Simulation summary

Formula	Functional	Remark	Result
amorphous HfO₂ covered by HfNi	r²SCAN with HSE06 band edges	a learned potential made the glass; doubtful	ΦBp 4.38 eV
amorphous P2Si2O9 on GaN	r²SCAN with hybrid band edges	a learned potential made the glass	hole barrier from the semiconductor into the insulator 1.78 eV
amorphous SiO₂ covered by BaCa	r²SCAN with HSE06 band edges	a learned potential made the glass; doubtful	ΦBp 6.40 eV
CoV on amorphous HfSiO4	r²SCAN with HSE06 band edges	a learned potential made the glass; doubtful	ΦBp 4.62 eV
Bi₂Se₃ monolayer contacted by Ti₂CCl₂	r²SCAN+rVV10 with HSE06 band edges	this method failed a lab check: a barrier's change between two contacts, against spectra	ΦBp 1.54 eV
amorphous Al₂O₃ covered by ZnSi	r²SCAN with HSE06 band edges	a learned potential made the glass; doubtful	ΦBp 4.34 eV
amorphous SiO₂ covered by Ir₃Au	r²SCAN with HSE06 band edges	a learned potential made the glass; doubtful	ΦBp 4.38 eV
amorphous La₀.₈Al₀.₂O₁.₅/4H-SiC gate stack	r²SCAN with hybrid band edges	a learned potential made the glass	hole barrier from the semiconductor into the insulator 1.82 eV
amorphous Al₀.₅Si₀.₅O₁.₂₇N₀.₃₂/4H-SiC gate stack	r²SCAN with hybrid band edges	a learned potential made the glass	hole barrier from the semiconductor into the insulator 2.06 eV
amorphous ZrO₂ covered by BePt	r²SCAN with HSE06 band edges	a learned potential made the glass; doubtful	ΦBp 3.75 eV
amorphous Al₂O₃ covered by AuCa	r²SCAN with HSE06 band edges	a learned potential made the glass; doubtful	ΦBp 5.02 eV
HfZr on amorphous Al2O3	r²SCAN with HSE06 band edges	a learned potential made the glass; doubtful	ΦBp 4.67 eV
amorphous Al₂O₃ covered by Au₃Al	r²SCAN with HSE06 band edges	a learned potential made the glass; doubtful	ΦBp 4.02 eV
amorphous Si₀.₈Al₀.₂O₁.₃₈N₀.₃₅/4H-SiC gate stack	r²SCAN with hybrid band edges	a learned potential made the glass	hole barrier from the semiconductor into the insulator 2.08 eV
HfV on amorphous ZrO2	r²SCAN with HSE06 band edges	a learned potential made the glass; doubtful	ΦBp 4.18 eV
amorphous AlTaO4 on GaN	r²SCAN with hybrid band edges	a learned potential made the glass	hole barrier from the semiconductor into the insulator 1.26 eV